Computed values

[r2SCAN+rVV10] B- and P-doped silica glass with B:P:Si = 3:2:14 (simulated as Si28B6P4O75), reaction B-O + H2S → B-SH + H-O of one molecule with one B-O bond, at one 1.36 Å bond picked as typical, with the attacked B bonded to 3 O, and the leaving O to 1 B and 1 Si at an angle of 137° to the bond, with the molecule beside it, before it reacts (remark: the glass is a bond-switching model): distance from the attacked B to the leaving O = 1.35 Å, distance from the attacked B to the molecule's S = 3.79 Å, distance from the molecule's S to the transferred H = 1.34 Å, distance from the leaving O to the transferred H = 4.55 Å